{"compound": "cubic Ru", "space_group": "Fm3̄m, cubic", "system": "[112̄] shear on (111) at fixed hydrostatic p = 4 GPa, other σij relaxed, σ and ε taken with respect to the unsheared state at p", "method": "DFT (r2SCAN)", "remark": "past the first instability in r2SCAN", "shortest Ru–Ru bond length at peak stress among bonds present in the unstrained crystal [Å]": 2.61, "length of the longest original Ru–Ru bond at the stress maximum [Å]": 2.96}